Simulation summary

Within MACE-MPA-0 (machine-learned potential), CeNF (R-3m) (+3.6% shear strain between [1-100] and [0001]) is found to have an energy relative to the unstrained cell of 3.978 meV/atom and a shear stress of 2.442 GPa.
TiNb2 (Cmcm) (+2% biaxial strain in the (100) plane, other dimensions held) was studied in SevenNet-l3i5 (machine-learned potential), where its energy relative to the unstrained cell equals 12.78 meV/atom and its mean in-plane stress, positive in tension equals 5.526 GPa.
Within DFT (PBEsol), Cd3HgS4 (R3m) ((11-20) biaxial strain, ε_∥ = +3%, ε_⊥ = 0) (remark: doubtful: two programs disagree under PBEsol) is found to have an energy relative to the unstrained cell of 16.89 meV/atom.
Within DFT (r2SCAN), chalcopyrite zinc tin arsenide (+0.8% [110] uniaxial strain) is found to have an energy relative to the unstrained cell of 0.447 meV/atom and a uniaxial stress, positive in tension of 0.740 GPa.
Hf6NiGa2 (P-62m) (-1.5% uniaxial strain along [0001]) was studied in DFT (r2SCAN) (remark: doubtful), where its energy relative to the unstrained cell equals 2.516 meV/atom.
Cs2CrBr6 (Fm-3m) (+3% [110] uniaxial strain) was studied in PET-OMat-S (machine-learned potential), where its energy relative to the unstrained cell equals 0.839 meV/atom and its uniaxial stress, positive in tension equals 0.247 GPa.
Within DFT (r2SCAN), Y2NbVO8 (I-4m2) (+1% (110) biaxial strain) is found to have an energy relative to the unstrained cell of 1.434 meV/atom and a mean in-plane stress, positive in tension of 1.774 GPa.
MnNi10 (C2/m) (+3.6% uniaxial strain along [010]) was studied in MEAM (force field), where its energy relative to the unstrained cell equals 6.465 meV/atom and its uniaxial stress, positive in tension equals 5.363 GPa.
Within DFT (PBEsol), Sr4AuZn3 (Pmm2) (-2% (001) biaxial strain) (remark: doubtful) is found to have an energy relative to the unstrained cell of 2.915 meV/atom.
Within DFT (r2SCAN), Sn4Ge4SeSTe6 (Pm) (-2% (001) biaxial strain) is found to have an energy relative to the unstrained cell of 5.513 meV/atom and a mean in-plane stress, positive in tension of -1.491 GPa.
Within DFT (r2SCAN), a sheet of CdSn5O6 (biaxially strained in plane by +1.6%) is found to have an energy relative to the unstrained cell of 2.993 meV/atom and a mean in-plane stress, positive in tension of 0.952 N/m.
Within MACE-MPA-0 (machine-learned potential), SrHg2InBi (C2/m) (+1% (010) biaxial strain) is found to have an energy relative to the unstrained cell of 0.648 meV/atom and a mean in-plane stress, positive in tension of 0.339 GPa.